Simulation summary

formula, system, theory, remark, isotropic HFCC for lanthanum-139 [MHz], anisotropic HF constant b of ¹³⁹La (defined by A∥ = a + 2b) [MHz]
hexagonal lanthanum oxide, "complex of a Si-on-La substitution and a N-on-O substitution, charge +3, spin 1/2, on the O site with 4 La at a mean 2.39 Å, about C1 symmetry, nucleus: La with 7 O at 2.30 to 2.86 Å, 3.63 Å from the atom with the most spin", r2SCAN on HSE06 geometries, the isotropic part lacks core polarization, 11.2, 3.73